Formula; Space group; Method; Remark; E_mix (ref. NiCu and NiMn, both Pmmn) [meV per atom]
Ni₂MnCu; C2/c; PET-OMat-S (machine-learned potential); "not the ground state; doubtful: the cell and its end members may not have kept one structure"; -4.463
Ni4Mn3Cu; Fmm2; PET-OMat-S (machine-learned potential); doubtful: the cell and its end members may not have kept one structure; 26.01